According to r²SCAN+D4, a sheet of InSiTe3 [P-31m] (1 layer) has a mh* (harmonic average over directions) of 0.336 m0.
According to DFT-HSE06, CaMgCu4Si2Se6Te2 [Cm] has a mh* (harmonic average over directions) of 0.606 m0 and a MgCu₂SiSe₃Te–CaCu₂SiSe₃Te mixing energy (Cm endmembers as reference) of 13.75 meV per atom.
According to DFT-PBEsol, rhombohedral CsAcSSe [R3m, #160] (remark: doubtful) has a mh* (harmonic average over directions) of 0.882 m0.
According to GLLB-SC, monoclinic SnWMoS₆ [Cm, #8] (remark: doubtful) has a mh* (harmonic average over directions) of 1.435 m0.